Simulation summary

Within r²SCAN, La2Pd2GeAs [P-6m2] is found to have a resistivity times mean free path, ρλ (along c) of 50.97 10⁻¹⁶ Ω m².
Within r²SCAN, Cu2In2Sn [P-3m1] is found to have a resistivity times mean free path, ρλ (along c) of 9.201 10⁻¹⁶ Ω m².
Within r²SCAN, BaRhIrSn2 [I-4m2] is found to have a resistivity times mean free path, ρλ (along c) of 21.70 10⁻¹⁶ Ω m².
NbAgGa2 [P4/mmm] was studied in GGA-PBEsol, where its resistivity times mean free path, ρλ (along c) equals 14.84 10⁻¹⁶ Ω m².
Within r²SCAN, HfNbMo3 [R3m] (fixed TaNbMo3 cell) is found to have a resistivity times mean free path, ρλ (along c) of 11.09 10⁻¹⁶ Ω m².
Within r²SCAN, Mo4WRu [P4/mmm] is found to have a resistivity times mean free path, ρλ (along c) of 13.94 10⁻¹⁶ Ω m².
Y2ScCu3 [P4/mmm] was studied in r²SCAN, where its resistivity times mean free path, ρλ (along c) equals 13.31 10⁻¹⁶ Ω m².
Within r²SCAN, Sr2Al3Ge [R-3m] (fixed Sr2Al3Sn cell) is found to have a resistivity times mean free path, ρλ (along c) of 17.40 10⁻¹⁶ Ω m².
Sc3Zn2Cd [P4/mmm] was studied in r²SCAN, where its resistivity times mean free path, ρλ (along c) equals 13.26 10⁻¹⁶ Ω m².
Within r²SCAN, NbPdAl [P63/mmc] is found to have a resistivity times mean free path, ρλ (along c) of 5.371 10⁻¹⁶ Ω m².
Ag3AuSn2 [P-3m1] (fixed Pd3AuSn2 cell) was studied in GGA-PBEsol, where its resistivity times mean free path, ρλ (along c) equals 9.483 10⁻¹⁶ Ω m².
BaCd2AuZn [I4mm] (on the lattice of BaMg2AuZn) was studied in GGA-PBEsol, where its resistivity times mean free path, ρλ (along c) equals 14.25 10⁻¹⁶ Ω m².
Within GGA-PBEsol, Pt3AuInSn [P3m1] is found to have a resistivity times mean free path, ρλ (along c) of 12.38 10⁻¹⁶ Ω m².
Within GGA-PBEsol, AlB2-type niobium diboride [P6/mmm] is found to have a resistivity times mean free path, ρλ (along c) of 5.858 10⁻¹⁶ Ω m².
Within r²SCAN, Pt2Ga2Al [P-3m1] (on the lattice of Ni2Ga2Al) is found to have a resistivity times mean free path, ρλ (along c) of 19.69 10⁻¹⁶ Ω m².
Within r²SCAN, zirconium carbide [P6/mmm] is found to have a resistivity times mean free path, ρλ (along c) of 13.41 10⁻¹⁶ Ω m².